Simulation summary

According to DD-PBE0 on HSE06 geometries, the C-C pair (CN–CN) in wurtzite AlN (charge +3, spin 1/2, about Cs symmetry, nucleus: Al with 3 N at 1.85 Å and 1 C at 2.24 Å, 3.15 Å from the atom with the most spin, mean of 2 alike) has a ²⁷Al CQ of 20.2 MHz and an integrated spin magnetization in the atom's Voronoi volume of 0.021 electrons.